First-principles data

F8SrY2 (space group No. 12) / r²SCAN shifted to the HSE06 gap / onset of direct absorption at 1 per μm: 9.56 eV / calculated onset above band gap: 0.15 eV / onset of direct absorption at 10 per μm: 10.56 eV / direct absorption at 589 nm: 0.00 per μm / efficiency of an ideal solar cell 0.5 μm thick by direct absorption: 0.0 %
F6LiNaRe (space group No. 163) / r²SCAN shifted to the HSE06 gap / onset of direct absorption at 1 per μm: 7.87 eV / calculated onset above band gap: 3.69 eV / onset of direct absorption at 10 per μm: 7.92 eV / direct absorption at 589 nm: 0.00 per μm / efficiency of an ideal solar cell 0.5 μm thick by direct absorption: 0.0 %
K2TcBrCl5 (space group I4mm) / r²SCAN+rVV10 shifted to the HSE06 gap / onset of direct absorption at 1 per μm: 3.29 eV / calculated onset above band gap: 0.21 eV / onset of direct absorption at 10 per μm: 3.33 eV / direct absorption at 589 nm: 0.00 per μm / efficiency of an ideal solar cell 0.5 μm thick by direct absorption: 2.2 %
BeCl4KNa (space group No. 11) / r²SCAN+rVV10 shifted to the HSE06 gap / onset of direct absorption at 1 per μm: 7.01 eV / calculated onset above band gap: 0.15 eV / onset of direct absorption at 10 per μm: 7.95 eV / direct absorption at 589 nm: 0.00 per μm / efficiency of an ideal solar cell 0.5 μm thick by direct absorption: 0.0 %